crystal & case & functional & remark & result \\
\hline
P substituting for Si at the TiSi(111)/Si(001) interface & 1.12×10¹⁴ cm⁻² & r2SCAN meta-GGA & an idealized interface; this method failed its lab check & relative energy E$_{rel}$ at the silicon site in the 4th atomic plane of TiSi (main interface site as reference) 0.26 eV; energy at the Si site in bulk TiSi relative to the main interface site 0.36 eV \\
B substituting for Ge at the TiGe$_2$(010)/Ge(001) interface & 1.24×10¹⁴ cm⁻² & r2SCAN meta-GGA & another sort of site lies lower; the contact is strongly strained; an idealized interface; this method failed its lab check & E(Ge site, interior of Ge) − E(main interface site) 0.65 eV; substitutional impurity energy in the seventh atomic plane of germanium, referenced to the principal interface site 0.60 eV; site energy when replacing a host atom in the third germanium atomic layer, with the main interface site taken as zero 0.26 eV; ΔE (substituting for Ge in Ge atomic layer 2, relative to the main interface site) 0.40 eV; relative energy when substituting for Ge in the first Ge atomic layer (main interface site = 0) 0.69 eV; site energy w.r.t. the main interface site (substituting for Ge, 1st TiGe$_2$ atomic layer) 0.00 eV \\
Ga replacing Si at the interface between Si(001) and SiO$_2$, graded interface structure & 1.69×10¹⁴ cm⁻² & r2SCAN meta-GGA & energies inside the insulator are largely the cost of charging the slab; an idealized interface; this method failed its lab check & energy at the Si site in bulk SiO$_2$ relative to the main interface site 4.78 eV \\
P in place of Ge or Si at the interface of NiSi0.5Ge0.5(010) on Si0.5Ge0.5(001) & 1.62×10¹⁴ per cm² & r2SCAN meta-GGA & an idealized interface; this method failed its lab check & energy at the Si site in bulk Si$_{0.5}$Ge$_{0.5}$ relative to the main interface site 1.16 eV; energy at the Ge site in bulk Si$_{0.5}$Ge$_{0.5}$ relative to the main interface site 1.07 eV; energy at the Ge site in the seventh atomic layer of Si$_{0.5}$Ge$_{0.5}$ relative to the main interface site 0.96 eV; site energy for Si-site substitution in the third atomic plane of Si$_{0.5}$Ge$_{0.5}$ (referenced to the main interfacial site) 0.57 eV; substitutional impurity energy on the silicon site in the second atomic plane of Si$_{0.5}$Ge$_{0.5}$, referenced to the principal interface site 0.44 eV; site energy w.r.t. the main interface site (substituting for Ge, 1st Si$_{0.5}$Ge$_{0.5}$ atomic layer) 0.45 eV \\
B substituting for Si at the ZrSi$_2$(010)/Si(001) interface & 1.69×10¹⁴ cm⁻² & HSE06 hybrid DFT & the contact is strongly strained; a lone dopant may differ; an idealized interface; the same calculation in r2SCAN failed its lab check & E(Si site, interior of Si) − E(main interface site) 0.86 eV; site energy when replacing a host atom in the third silicon atomic layer, with the main interface site taken as zero 0.24 eV; ΔE (substituting for Si in Si atomic layer 2, relative to the main interface site) 0.00 eV; relative energy when substituting for Si in the first Si atomic layer (main interface site = 0) 0.11 eV; energy at the Si site in bulk ZrSi$_2$ relative to the main interface site 0.79 eV \\